When a complex of fluorine replacing oxygen and a hydrogen interstitial defect in HZO (No. 7) (at an O site coordinated by 1 Hf and 2 Zr (mean distance 2.11 Å), magnetic moment 1 μB in charge state -1 and 0 μB in charge state -2) is calculated with r2SCAN (remark: one charge is never the lowest (negative U); the host also self-traps holes; such energies were too low in their lab check), the vertical photoluminescence energy for hole capture at charge -2 is 2.96 eV.